Simulation summary

[r²SCAN+rVV10] Cs6OTe in R-3m, rhombohedral: energy of exfoliation = 14.7 meV/Å²
[r2SCAN] Au4Ta5C3 in P3m1, trigonal: formation enthalpy = -0.4 eV per atom